Calculated properties

compound	space group	functional	G-modulus [GPa]	Young's modulus [GPa]	Poisson's ratio (μ)	volumetric mass density [g/cm^3]	B [GPa]	universal anisotropy index A^U
K2B12F12	C2/c	r²SCAN	8.7	22.1	0.27	2.18	15.3	0.91